Simulation summary

Crystal  Symmetry  System  Functional  Remark  Result  measured
Hf$_4$PtRh  P4/mmm, tetragonal  -  PBEsol  -  computed band gap 0.00 eV  -
C$_3$GeSnZr$_3$  Pmm2, orthorhombic  -  SCAN  doubtful: it includes the strain energy of another functional's geometry  formation energy per atom -0.09 eV per atom  -
MgO$_7$Zn$_6$  Imm2, orthorhombic  -  PBEsol  -  Debye temperature Θ$_D$ from the average sound velocity 406.4 K  -
CoFe$_2$  I4/mmm, tetragonal  under an applied pressure of 4 GPa  PBEsol  -  lowest optical phonon frequency at Γ (imaginary shown as negative) 252.8 cm^-1  -
TiAu4  I4/m  -  PET-OMAD-S (machine-learned potential)  without LO-TO splitting  top zone-centre optical mode 200 cm^-1  -
ordered Sc$_{0.8}$In$_{0.2}$N  Immm, orthorhombic  -  OFR2  -  computed minimum direct energy gap 0.925 eV  -
RbScSe$_2$  R$\bar{3}$m, rhombohedral  -  r²SCAN  -  electron effective mass 0.68 m₀  -
CdLaMg$_4$  P4/mmm, tetragonal  -  PBEsol  -  formation energy per atom -0.08 eV per atom  -
PtIrSi  P4/nmm  -  PBEsol  without LO-TO splitting  top zone-centre optical mode 487 cm^-1  -
Sc4Al3GaO12  P-1  -  HSE06  -  formation energy per atom -3.27 eV per atom  -
L12 GaNi$_3$  -  -  r2SCAN+rVV10  -  net magnetic moment μ 0.24 μB/atom  GaNi3 (Pm-3m): saturation moment per atom 0.029 μB (doped with 0.1 at.% Fe; printed per Fe atom, magnetization)
NbTaV  Imma, orthorhombic  [100], [001] shear strain component = +3%  PBEsol  -  lowest optical phonon frequency at Γ (imaginary shown as negative) 91.87 cm^-1  -
AuCsCuTe$_2$  Cmme, orthorhombic  -  r²SCAN  -  density 6.494 g cm⁻³; mean nearest-neighbor separation 2.806 Å; lattice constant a 6.845 Å; unit-cell parameter b 12.71 Å; c 7.625 Å; mean Cu-site bond distance (CN = 4) 2.584 Å  -
AlAsGa$_3$Sb$_3$  Pmm2, orthorhombic  -  HSE06  -  computed band gap 0.84 eV  -
MgS$_2$Sc  R$\bar{3}$m, rhombohedral  -  PET-OMAD-S (machine-learned potential)  -  lowest optical phonon frequency at Γ (imaginary shown as negative) 203.8 cm^-1  -
Al$_5$Co$_2$Ru$_3$  P2/m, monoclinic  -  r²SCAN  -  λ$_e$-ph 0.267; electronic mean free path ℓ at 300 K 11.97 nm  -